When RhO(CH₂CHCH₂)* dissociation into RhO* and CH₂CHCH₂* on Rh(111) is calculated with harmonic transition-state theory on rev-vdW-DF2 (remark: this method missed its lab check on barriers), the log10 of the forward rate constant in s⁻¹ (200 °C) is 6.0, the log10 of the forward rate constant in s⁻¹ (300 °C) is 7.1, the log10 of the forward rate constant in s⁻¹ (400 °C) is 7.9 and the log10 of the backward rate constant in s⁻¹ (300 °C, per site at unit coverages) is 10.5. We ran a collision-limit estimate on r2SCAN-D4//PBE0-D3(BJ) on the gas-phase reaction Ge(SH)4 → Ge(SH)3 + SH (remark: not checked against measurements) and found that its log10 of an upper bound on the high-pressure rate constant in s⁻¹ (200 °C) is -13.3, its log10 of an upper bound on the high-pressure rate constant in s⁻¹ (300 °C) is -7.8 and its log10 of an upper bound on the high-pressure rate constant in s⁻¹ (400 °C) is -4.0. When copper interstitial in amorphous As₂Se₃ (charge 0, mean over cells) is calculated with r2SCAN (remark: a learned potential made the glass; the guest binds to a flaw of the glass in some cells), the Bader charge of Cu (at the start of migration) is 0.45 e, the net spin moment (at the start of migration) is 1 μB, the distance from Cu to its nearest atom (at the start of migration) is 2.38 Å and the strain energy of the glass (at the start of migration) is 1.09 eV. When the reaction Al(Me-amd)* → Al* + Me-amd* on Al-terminated θ-CuAl2(001) precovered with 8.2 N per nm² (1.46 nm² cell, Me-amd: N,N'-dimethylacetamidinate) is calculated with RPBE//rev-vdW-DF2 (remark: the saddle has no imaginary mode on a rigid slab; the surface itself rearranges; the search may have missed a lower arrangement of the layer; may include a further rebuilding of the surface; the barrier may be too low, as DFT didn't follow the whole path; DFT didn't follow the whole path; it binds differently on the clean surface), the energy of the transition state less that on the clean surface, both relative to the gas is 0.97 eV. When the gas-phase electron-impact dissociative ionization e + CBr₃I → CBr₂I⁺ + Br + 2e is calculated with r2SCAN-D4//ωB97X-D3(BJ), the thermochemical threshold energy at 0 K is 9.71 eV. We ran HISS on an As vacancy near the interface of Al₂O₃ on cation-terminated In₀.₅Ga₀.₅As(001) (4.8 Å into the In0.5Ga0.5As from interface 2, the lower cation-terminated (001) face of In0.5Ga0.5As against Al2O3, at a site bonded to 2 Ga + 2 In) (remark: one site in one model; the defect moves or rebonds away from this site; includes a wider rearrangement of the stack; not converged with the cell's size; the same calculation in HSE06 missed its lab check) and found that its effective correlation energy U (charge -2) is -0.22 eV. When Ge:P (Fd-3m, [P] = 3.4×10²⁰ cm⁻³, 0.781% of Ge sites) (periodic array of neutral dopants, at the undoped r2SCAN lattice) is calculated with r2SCAN (remark: rough, as the carriers share unlike valleys), the mean linear lattice strain if the cell were freed is 0.037 % and the linear lattice strain per dopant density is 1.09 Å³. When the reaction PhEt* + O* → cyclo[C(CHCH3)CHCHCHCHCH]* + OH* on Mo(321) (PhEt: ethylbenzene) is calculated with harmonic transition-state theory on r2SCAN+rVV10//rev-vdW-DF2 (remark: the same calculation in rev-vdW-DF2 missed its lab check on barriers), the log10 of the forward rate constant in s⁻¹ (200 °C, per site at unit coverages) is 0.8, the log10 of the forward rate constant in s⁻¹ (300 °C, per site at unit coverages) is 2.9, the log10 of the forward rate constant in s⁻¹ (400 °C, per site at unit coverages) is 4.3 and the log10 of the backward rate constant in s⁻¹ (300 °C, per site at unit coverages) is 0.7. When the reaction N-H* + Mo(NtBu)2(NMe2)2 → N-Mo(NtBu)2(NMe2)* + HNMe2 (Mo(NtBu)2(NMe2)2 = bis(tert-butylimido)bis(dimethylamido)molybdenum) at a full inhibitor layer of butanal (bound by butanal → C4H8O*; 0.9 per nm²) on amorphous Si3N4 with 4.3 NH2 and 4.3 NH per nm² (1.16 nm² cell) is calculated with r2SCAN+rVV10 (remark: not checked against measurements; crowded by its periodic images; its edge-sharing tetrahedra may be unusually reactive; one patch of a glass that a learned potential made; the slab has a lower form), the activation barrier (from the adsorbed state) is 0.87 eV. We ran rev-vdW-DF2 on the band of the antisymmetric Al-N stretch of N bonded to two Al and Mo (mixed with the skeletal bend at Mo bonded to Cl, N and two O; one mode per cell) at the reacting site after the step MoO2Cl2 → MoO2Cl* + Cl* on bare AlN(10-10) (0.9 nm² cell) (remark: not checked against measurements; the product may have lower forms) and found that its infrared intensity (per cell, field normal to the surface) is 0.0 km/mol. We ran optB88-vdW//rev-vdW-DF2 on CH₃NHC adsorbate on CoSi₂(111), Si-terminated (remark: the same calculation in rev-vdW-DF2 missed its lab check) and found that its formation energy (against CH4(g), NH3(g) and H2(g)) is 2.29 eV. We ran rev-vdW-DF2 on a single Cu adatom on θ-TaN(0001), with a full layer of NH in the places of the next N (remark: the same calculation in r2SCAN+rVV10 missed its lab check on metal adatoms; an idealized termination) and found that its adsorption energy from the free atom (negative if bound) is -1.546 eV.